α-SnSe, sheet, 2 layers
functional: r²SCAN+rVV10
average nearest-neighbor distance ⟨dNN⟩: 2.723 angstrom
distance between the outermost atomic planes: 8.735 angstrom
average interlayer spacing: 5.771 angstrom

orthorhombic Ga₃PAs₂ (100) in Imm2, 5.9 Å film
functional: GGA-PBEsol
average nearest-neighbor distance ⟨dNN⟩: 2.379 angstrom
slab thickness d between the centres of the outermost atoms: 4.474 angstrom
shortest interatomic distance d_min: 2.323 angstrom

trigonal ordered Ga₀.₅Al₀.₅P (112̄0) in P3m1, 9.6 Å film
functional: DFT-LDA
average nearest-neighbor distance ⟨dNN⟩: 2.316 angstrom
slab thickness d between the centres of the outermost atoms: 8.001 angstrom
shortest interatomic distance d_min: 2.273 angstrom

TiCrSb₂, (10-10) film, about 14 Å thick, with P for the outermost Sb
functional: GGA-PBEsol
average nearest-neighbor distance ⟨dNN⟩: 2.615 angstrom
distance between the outermost atomic planes: 11.73 angstrom
separation between a replacement atom and the closest atom in the rest of the thin film: 2.448 angstrom

TaNbCN in R-3m, (11-20) surface, 6.3 Å film
functional: GGA-PBEsol
average nearest-neighbor distance ⟨dNN⟩: 2.088 angstrom
slab thickness d between the centres of the outermost atoms: 4.748 angstrom
shortest interatomic distance d_min: 2.048 angstrom

trigonal CoCu₂ (112̄0) in P3̄m1, 3.7 Å film
functional: GGA-PBEsol
average nearest-neighbor distance ⟨dNN⟩: 2.377 angstrom
slab thickness d between the centres of the outermost atoms: 2.449 angstrom
shortest interatomic distance d_min: 2.146 angstrom

orthorhombic TiPtSiGe (010) in Pmc2₁, 13.1 Å film
functional: GGA-PBE
average nearest-neighbor distance ⟨dNN⟩: 2.506 angstrom
slab thickness d between the centres of the outermost atoms: 11.47 angstrom
shortest interatomic distance d_min: 2.369 angstrom

rock-salt PbTe (001) in Fm3̄m, 12.9 Å film
functional: GGA-PBEsol
average nearest-neighbor distance ⟨dNN⟩: 3.049 angstrom
slab thickness d between the centres of the outermost atoms: 9.716 angstrom
shortest interatomic distance d_min: 3.031 angstrom

monoclinic AlCu (100) in C2/m, 7.6 Å film
functional: r²SCAN
average nearest-neighbor distance ⟨dNN⟩: 2.541 angstrom
slab thickness d between the centres of the outermost atoms: 5.893 angstrom
shortest interatomic distance d_min: 2.467 angstrom

trigonal KTlCl₂ (101̄0) in P3̄m1, 3.7 Å film
functional: GGA-PBEsol
average nearest-neighbor distance ⟨dNN⟩: 2.980 angstrom
slab thickness d between the centres of the outermost atoms: 1.584 angstrom
shortest interatomic distance d_min: 2.969 angstrom

tetragonal ordered Hf₀.₅Zr₀.₅C (110) in P4/mmm, 4.6 Å film
functional: GGA-PBEsol
average nearest-neighbor distance ⟨dNN⟩: 2.199 angstrom
slab thickness d between the centres of the outermost atoms: 2.232 angstrom
shortest interatomic distance d_min: 2.173 angstrom

monoclinic ordered GeSe₀.₅Te₀.₅ (010) in Cm, 4.0 Å film
functional: r²SCAN
average nearest-neighbor distance ⟨dNN⟩: 2.591 angstrom
slab thickness d between the centres of the outermost atoms: 1.915 angstrom
shortest interatomic distance d_min: 2.538 angstrom

zinc-blende GaN (110), 4.8 Å film
functional: GGA-PBEsol
average nearest-neighbor distance ⟨dNN⟩: 1.872 angstrom
slab thickness d between the centres of the outermost atoms: 3.274 angstrom
shortest interatomic distance d_min: 1.842 angstrom

pyrite-type RhSe2 in Pa-3, (001) surface, 12.2 Å film
functional: GGA-PBE
average nearest-neighbor distance ⟨dNN⟩: 2.485 angstrom
slab thickness d between the centres of the outermost atoms: 10.62 angstrom
shortest interatomic distance d_min: 2.465 angstrom

C54-TiSi₂ (001), 6.4 Å film
functional: GGA-PBE
average nearest-neighbor distance ⟨dNN⟩: 2.540 angstrom
slab thickness d between the centres of the outermost atoms: 4.315 angstrom
shortest interatomic distance d_min: 2.517 angstrom

tetragonal ZrS (001) in P4/nmm, 16.1 Å film
functional: DFT-LDA
average nearest-neighbor distance ⟨dNN⟩: 2.553 angstrom
slab thickness d between the centres of the outermost atoms: 13.87 angstrom
shortest interatomic distance d_min: 2.511 angstrom

Mg4GaBi in R-3m, (11-20) surface, 9.3 Å film
functional: GGA-PBEsol
average nearest-neighbor distance ⟨dNN⟩: 2.728 angstrom
slab thickness d between the centres of the outermost atoms: 7.631 angstrom
shortest interatomic distance d_min: 2.604 angstrom

InN, (110) film, about 8 Å thick, with Ga for the outermost In
functional: GGA-PBEsol
average nearest-neighbor distance ⟨dNN⟩: 2.154 angstrom
distance between the outermost atomic planes: 6.256 angstrom
separation between a replacement atom and the closest atom in the rest of the thin film: 2.071 angstrom

AuCu3-type ScIn₃ (111), 7.7 Å film
functional: GGA-PBEsol
average nearest-neighbor distance ⟨dNN⟩: 3.089 angstrom
slab thickness d between the centres of the outermost atoms: 5.461 angstrom
shortest interatomic distance d_min: 3.021 angstrom

InScO3 in C2/m, (100) surface, 17.2 Å film
functional: GGA-PBEsol
average nearest-neighbor distance ⟨dNN⟩: 2.049 angstrom
slab thickness d between the centres of the outermost atoms: 15.76 angstrom
shortest interatomic distance d_min: 1.980 angstrom

orthorhombic TiSi (100) in Cmmm, 9.0 Å film
functional: DFT-LDA
average nearest-neighbor distance ⟨dNN⟩: 2.599 angstrom
slab thickness d between the centres of the outermost atoms: 7.248 angstrom
shortest interatomic distance d_min: 2.571 angstrom

monoclinic ordered Ge₀.₅Si₀.₅O₂ (001) in P2₁, 7.0 Å film
functional: GGA-PBEsol
average nearest-neighbor distance ⟨dNN⟩: 1.628 angstrom
slab thickness d between the centres of the outermost atoms: 6.515 angstrom
shortest interatomic distance d_min: 1.622 angstrom

tetragonal InAgTe₂ (100) in P4̄2₁m, 3.7 Å film
functional: GGA-PBE
average nearest-neighbor distance ⟨dNN⟩: 2.734 angstrom
slab thickness d between the centres of the outermost atoms: 2.833 angstrom
shortest interatomic distance d_min: 2.647 angstrom

trigonal In₂GaSeS₃ in P3m1, sheet, 2 layers
functional: r²SCAN+D3(BJ)
average nearest-neighbor distance ⟨dNN⟩: 2.454 angstrom
distance between the outermost atomic planes: 22.55 angstrom
average interlayer spacing: 12.84 angstrom